Calculated properties

According to r²SCAN+rVV10, hexagonal Tl₅Cd₃Cl₁₂ [P6̄2m, #189] has an E_form of -1.27 eV atom⁻¹.

At the DFT (r2SCAN) level, rhombohedral K₆TiF₁₂ [R3̄, #148] shows an E_form of -2.88 eV atom⁻¹.

At the DFT (r2SCAN) level, tetragonal Ca₂AgAl₇ [P4mm, #99] shows an E_form of -0.28 eV atom⁻¹.

According to r²SCAN+U, cubic Cs₂AgCeBr₆ [Fm3̄m, #225] has an E_form of -1.84 eV atom⁻¹.

According to DFT (r2SCAN), monoclinic Ca₅Ag₄ [C2/m, #12] has an E_form of -0.26 eV atom⁻¹.

According to DFT (r2SCAN), tetragonal Gd₂Au₅Al₁₀Si₂ [I4/mmm, #139] has an E_form of -0.57 eV atom⁻¹.

At the DFT (r2SCAN) level, orthorhombic NaIn₂F₇ [Cmmm, #65] shows an E_form of -2.81 eV atom⁻¹.

According to DFT (r2SCAN), tetragonal Mg₂Zn [I4/mcm, #140] has an E_form of -0.08 eV atom⁻¹.